In₂Te in #164, (0001) surface plane, 5.5 Å thick film | HSE06 | CBM depth below vacuum 3.26 eV
InSSb₃Te₅ in #8, isolated sheet, 2 ML | r2SCAN+D3(BJ) (remark: doubtful) | CBM depth below vacuum 4.69 eV
Ba₂CdSb₂ in #36, (100) surface plane, 7.3 Å thick film | LDA | CBM depth below vacuum 3.43 eV
In2GaAsSb2 in I-4m2, (100) surface, 6.6 Å film | r2SCAN+D3(BJ) | CBM depth below vacuum 4.45 eV
Hf2PtSe4Te2, neutral Pt-on-Se antisite (site 3 of 4) in a sheet, 27-atom cell | mTASK | CBM depth below vacuum 4.53 eV
CMg₂ in #225, (111) surface plane, 15.7 Å thick film | PBEsol | CBM depth below vacuum 2.21 eV
FLaO₃Se in #11, (001) surface plane, 6.7 Å thick film | r2SCAN+D3(BJ)-ATM | CBM depth below vacuum 1.38 eV
CdHg₂SeTe₂ in #36, (100) surface plane, 20.2 Å thick film | HSE06 | CBM depth below vacuum 4.54 eV
trirutile-type NiO₆Ta₂, (100) surface plane, 9.5 Å thick film | r2SCAN | CBM depth below vacuum 5.39 eV
CsHgNaTe₂ in #119, (100) surface plane, 7.1 Å thick film | MGGAC | CBM depth below vacuum 3.31 eV
Cl₃Co in #148, isolated sheet, 3 ML | MVS | CBM depth below vacuum 5.72 eV
GaInSb₂ in #26, (110) surface plane, 11.6 Å thick film | MS0 | CBM depth below vacuum 3.97 eV
CrF₆InSn in #143, isolated sheet, 1-layer | MS1 (remark: doubtful) | CBM depth below vacuum 4.59 eV
CoPS in #14, (010) surface plane, 13.4 Å thick film | HSE06 | CBM depth below vacuum 4.47 eV
Cs₂Se in #43, (010) surface plane, 14.4 Å thick film | LDA | CBM depth below vacuum 1.27 eV
Hf₂S₄Se₂Ti in #12, isolated sheet, 2 ML | r2SCAN+D3(BJ) | CBM depth below vacuum 5.50 eV
Br₃CsPb in #63, (100) surface plane, 8.9 Å thick film | r2SCAN | CBM depth below vacuum 2.72 eV
AlAsGa₄Sb₄ in #8, (010) surface plane, 6.4 Å thick film | HISS | CBM depth below vacuum 4.53 eV
KTlI2 in R-3m, (11-20) surface, 9.8 Å film | HSE06 | CBM depth below vacuum 1.97 eV
MgZn3Se3Te in R3m, (11-20) surface, 4.1 Å film | HSE06 | CBM depth below vacuum 2.94 eV
BiPSc₂ in #194, (11-20) surface plane, 5.7 Å thick film | r2SCAN | CBM depth below vacuum 4.21 eV
SnS in P4/nmm, (001) surface, 11.8 Å film | HSE06 | CBM depth below vacuum 3.19 eV; vs measured: SnS (Pnma): electron affinity 3.65 eV (single crystal, 300 K, XPS and IPES)
BeCdSe2 in Pna21, (100) surface, 13.5 Å film | HSE12s | CBM depth below vacuum 3.51 eV
Ca₄O₅Zn in #79, (110) surface plane, 10.4 Å thick film | MS1 | CBM depth below vacuum 1.06 eV